Computed values

Crystal  System  Method  Remark  Vertical emission energy for radiative capture of a hole by the defect in charge state +2 [eV]  Vertical absorption energy for exciting a valence band electron to the defect at charge +3 [eV]
m-hafnium oxide  Se atom occupying an O lattice site (Se(O)), O site with 3 Hf ligands, mean bond length 2.08 Å, net spin moment 1 μB when the charge is +3 and 0 μB when it is +2  DD-r²SCAN  it has rearranged away from the named sites; one charge is never the lowest (negative U); the host also self-traps holes; such values missed their lab check  0.48  2.80